{"formula": "As₃S₂TeY₆", "sg": "C2/m, #12", "case": "neutral As vacancy (V_As) (site 1 of 2), 36-atom cell", "xc": "r²SCAN", "density of states within about 0.4 eV of the Fermi level [states/eV per atom]": 0.380}
{"formula": "(100) Ba₄F₁₀Sn surface", "sg": "I4/m, #87", "case": "9.6 Å film", "xc": "r²SCAN", "theoretical smallest direct gap [eV]": 3.525}
{"formula": "(110) ordered In₀.₅Ga₀.₅As₀.₅Sb₀.₅ surface", "sg": "P4mm, #99", "case": "13.4 Å film", "xc": "TM", "remark": "doubtful: it includes the strain energy of another functional's geometry", "surface energy [J/m²]": 0.35}
{"formula": "Na₃NpO₄", "sg": "Fmmm, #69", "xc": "HSE", "net spin moment of the cell [μB]": 8, "largest spin moment on one atom [μB]": 1.756}